First-principles data

Ag2HgGeTeS3 (Cm)
functional: MACE-MPA-0 (machine-learned potential)
bulk modulus B0: 38 GPa

TePI (P3m1)
functional: PET-MAD-S 1.6+D3(BJ) (machine-learned potential)
ΔEf: -0.09 eV atom⁻¹

Sn5SiP6 (Cm)
functional: r2SCAN meta-GGA
remark: doubtful: it includes the strain energy of another functional's geometry
mixing enthalpy with respect to R3m SnP and R3m SiP: 19.83 meV per atom

ScSbO4 (Cmmm)
functional: DFT-LDA
mean atomic volume: 11.7 Å³/atom

Mg2Cd2Se3S (Imm2)
functional: HSE06 hybrid DFT
highest Γ-point phonon frequency of the simulation cell: 240.2 1/cm
mixing enthalpy with respect to I41/amd MgCdS2 and I41/amd MgCdSe2: 9.095 meV per atom

intermetallic SrCuPb (I41md)
functional: r2SCAN meta-GGA
D_calc: 7.125 g/cm^3
mean nearest-neighbor separation: 2.917 Å
a-axis lattice constant: 4.601 Å
lattice constant c: 15.78 Å
Pb-site bond length averaged over the 3 nearest neighbours: 2.643 Å

MgCdZn2Se4 (P-42m)
functional: DD-RSH-CAM+SOC
computed energy gap: 2.76 eV

MgCdHg2S4 (P3m1)
functional: HSE06 hybrid DFT
computed energy gap: 1.32 eV

strontium tin fluoride SrSnF6 (P312)
functional: r²SCAN+D3(BJ)-ATM
lowest optical phonon frequency at Γ (imaginary shown as negative): 53.06 1/cm
ε∞ (isotropic average): 1.991
orientationally averaged refractive index in the long-wavelength limit: 1.411
birefringence n∥ − n⊥ relative to the optic axis: 0.022

radium scandium bismuth oxide Ra2ScBiO6 (Fm-3m)
functional: DFT (PBEsol)
remark: doubtful
hole effective mass mh* harmonically averaged over directions: 1.207 m_e

strontium lanthanum niobium oxide Sr2LaNbO6 (C2/m)
functional: r2SCAN meta-GGA
ΔEf: -3.33 eV atom⁻¹

chalcopyrite AgGaS2 (I-42d), -4.5% biaxial strain in (001), no Poisson relaxation
functional: HSE06 hybrid DFT
computed Eg^dir: 2.516 eV
observed: unstrained AgGaS2 (I-42d): band gap 2.56 eV